Computed values

| crystal | space group | system | theory | remark | result |
|---|---|---|---|---|---|
| In₃Ga₄P₃As₄ | R3m | neutral V_In center (next to 4 P), 42 atoms/cell | DFT (LDA) | doubtful: the moment doesn't fit the electron count, so bands are partly filled on this k-mesh | net spin magnetic moment per cell 0.771 μ_B; maximum site-projected spin moment 0.345 μ_B |
| beta-SeO₂ | - | Nb_Se center (site 1 of 2), sublattice concentration 1/8 | DFT-PBEsol | - | net spin magnetic moment per cell 1 μ_B; maximum site-projected spin moment 0.952 μ_B |
| Mg₂GaBiO₆ | R3 | neutral V_Ga center, 40 atoms/cell | DFT-PBEsol | - | net spin magnetic moment per cell 2.998 μ_B; maximum site-projected spin moment 0.471 μ_B |
| FeNbF6 | Fm-3m | neutral F vacancy, 32-atom cell | DFT-HSE06 | - | net spin magnetic moment per cell 11 μ_B; maximum site-projected spin moment 3.758 μ_B |
| Ba₂UMnO₆ | Fm3̄m | neutral V_Mn center, 40 atoms/cell | TM | - | net spin magnetic moment per cell 13 μ_B; maximum site-projected spin moment 3.485 μ_B |
| alpha-CuGaO₂ | - | Mo_Ga center, 14.3% Mo substitution | TASK | - | net spin magnetic moment per cell 3 μ_B; maximum site-projected spin moment 2.554 μ_B |
| Co₃Ag₄Cu₅ | P3m1 | Cd_Cu center (site 2 of 5), 20% Cd substitution | DFT-PBEsol | doubtful | net spin magnetic moment per cell 4.965 μ_B |
| K2BaMnV2O8 | P-3m1 | neutral V vacancy, 28-atom cell | mBEEF | - | net spin magnetic moment per cell 5 μ_B; maximum site-projected spin moment 3.305 μ_B |